Calculated properties

- Co3Ta (0001) [P6_3/mmc], 8.2-Å-thick slab: PBEsol+DMFT largest lasting moment of a d shell in the paramagnet 0.523 μB, largest instantaneous moment of a d shell 1.511 μB, mass enhancement of the quasiparticles 1.702